Computed values

[r2SCAN] monoclinic V3CrC [C2/m]: distance between the nearest vanadium and carbon atoms = 1.96 Å, distance between the nearest vanadium and chromium atoms = 2.43 Å
[r2SCAN+rVV10] monoclinic Ge2SiSe6 [C2/c]: distance between the nearest silicon and selenium atoms = 2.27 Å, distance between the nearest germanium and selenium atoms = 2.35 Å
[r2SCAN] tetragonal Y2ScRh4Ge3 [P-4m2]: distance between the nearest rhodium and germanium atoms = 2.43 Å, distance between the nearest scandium and rhodium atoms = 2.62 Å, distance between the nearest yttrium and germanium atoms = 3.11 Å
[r2SCAN] orthorhombic BiP5O14 [Pnma]: distance between the nearest phosphorus and oxygen atoms = 1.46 Å, distance between the nearest bismuth and oxygen atoms = 2.32 Å